Simulation summary

[PBEsol ΔSCF on r2SCAN geometries] elemental silicon, (S_Si–Ga_Si) defect complex, charge +1, atom: Si with 3 Si at 2.35 to 2.37 Å and 1 S at 2.36 Å, 2.4 Å from the defect (remark: such values missed their lab check; one k-point can split like atoms by about 0.3 eV; the frozen core may make Si's shifts 10 to 20% too large; less sure, as charge may have moved towards the hole): Si 2p XPS chemical shift relative to the defect-free host = 1.15 eV
[r2SCAN ΔSCF on HSE06 geometries] SiO2/Si(001) (biaxial strain: 1.5%, compressive), Si atom (bonded to 1 H at 1.46 Å, 2 O at 1.62 to 1.76 Å and 1 Si at 2.31 Å; bonded to the added H; 0.2 Å into the Si from the interface) at interstitial H (charge +1; 0.5 Å into the amorphous SiO2 from the interface) in a stack (remark: atoms' shifts narrowly missed their lab check; one small model of the interface; includes a wider rearrangement of the stack; the frozen core made Si's shifts 12% too large in test molecules): Si 2p chemical shift relative to the same atom in the absence of the defect = 0.64 eV